## tantalum at the (20-21)[1-210] symmetric tilt grain boundary in hcp ruthenium, one solute atom per 0.72 nm²
r2SCAN results
remark: not checked against measurements; the host has moments that may be an artifact
E_seg^FS (substitutional site in bulk Ru → as-cleaved surface site, negative = bound): -0.34 eV